compound; case; theory; remark; average length of the bonds to sodium [Å]; effective coordination number of Na; average length of the bonds to niobium [Å]; effective coordination number of Nb
defect-pyrochlore polymorph of NaNbO3; stress-free, space group Fd-3m; r2SCAN+rVV10; "not checked against measurements; the defect-pyrochlore cell is probably only metastable; the defect-pyrochlore cell's phonons weren't tested"; 2.615; 6; 1.975; 6